* SrZnBi₂(101) in I4/mmm, #139, terminated by Bi over Bi and Zn: r²SCAN+rVV10 work function 4.09 eV
* Sc₆Mg₃O(101̄1) in R3̄m, #166, terminated by ScMg₂ over 2 Sc: r²SCAN work function 3.60 eV
* Er₂RuIn(100) in P4/mmm, #123, terminated by RuIn over 2 Er: r²SCAN work function 4.05 eV
* YCo2Al10 in Cmcm, (111) surface, ending in Al over 2 Al: r²SCAN work function 4.04 eV
* DyNiGa2 in Cmcm, (010) surface, ending in Dy over 2 Ga: r²SCAN work function 2.94 eV
* Cu₂TeS₃(110) in Cc, #9, terminated by Te over S and Cu: r²SCAN work function 5.13 eV
* Co₃Ga₂Ge₂(101) in Immm, #71, terminated by Ge over Co: r²SCAN work function 4.81 eV
* half-Heusler LiAuSb(311), terminated by Au over Li: r²SCAN work function 3.72 eV
* HoS in Fm-3m, (110) surface, ending in HoS over HoS: r²SCAN work function 2.81 eV
* Co₂HfGa(110) in Fm3̄m, #225, terminated by Co₂HfGa over Co₂HfGa: r²SCAN work function 4.29 eV
* Sc₄NiPt₂Zn(0001) in R3̄m, #166, terminated by Sc over Pt: r²SCAN work function 2.76 eV
* Ni₂MnAl(110) in Fm3̄m, #225, terminated by Ni₂MnAl over Ni₂MnAl: r²SCAN work function 4.71 eV
* NbRh(101) in P4/mmm, #123, terminated by NbRh over NbRh: r²SCAN work function 4.53 eV
* NiAs-type scandium monotelluride(101̄0) in P6₃/mmc, #194, terminated by Te over 2 Sc: r²SCAN+rVV10 work function 3.77 eV
* Zr₂Ta₃Ir(0001) in P6₃/mmc, #194, terminated by Zr over 3 Ta: r²SCAN work function 3.04 eV
* nowackiite (Cu₆Zn₃As₄S₁₂), (011̄2)-oriented surface, terminated by CuS over CuS and Zn: r²SCAN work function 5.20 eV